DFT results

Compound  Space group  Case  Method  Remark  Result
Co2PtSi2 (1 0 0) surface  P4/mbm  slab thickness = 6.6 Å  LDA  -  work function 5.01 eV
ScFe6Ge6 (10-11) surface  P6/mmm  slab thickness = 11.3 Å  r2SCAN  not the ground state  work function 4.55 eV
Y3Fe2Ge7  P2/m  substitutional Sb impurity at the Ge site (site 4 of 4), sublattice concentration 1/14  LDA  doubtful: it includes the strain energy of another functional's geometry  substitution energy 0.58 eV
Y6BiSe5  C2/m  (010) surface, 12.3 Å film  HSE06  -  theoretical band gap 0.00 eV